{"formula": "gas-phase dissociative ionization e⁻ + ZnMe(SMe) → ZnMe + SMe⁺ (rearranged) + 2 e⁻", "xc": "CCSD(T)//ωB97X-D3(BJ)", "remark": "not checked against measurements", "thermochemical threshold energy at 0 K [eV]": 11.36}
{"formula": "gas-phase ion-pair formation e⁻ + CoCp(NH3) → Co(NH3)⁺ + Cp⁻ + e⁻", "xc": "CCSD(T)//ωB97X-D3(BJ)", "remark": "not checked against measurements; some of this molecule's thresholds have a large triples correction", "thermochemical threshold energy at 0 K [eV]": 8.13}
{"formula": "gas-phase dissociative electron attachment e⁻ + Y(NH2)(NMe2)2 → Y(NMe2)2⁻ + NH2", "xc": "CCSD(T)//ωB97X-D3(BJ)", "remark": "not checked against measurements", "thermochemical threshold energy at 0 K [eV]": 3.23}
{"formula": "gas-phase dissociative ionization e⁻ + SbH2(NEt2) → SbH2⁺ + NEt2 + 2 e⁻", "xc": "PBE0-D3(BJ)//ωB97X-D3(BJ)", "remark": "not checked against measurements", "thermochemical threshold energy at 0 K [eV]": 10.62}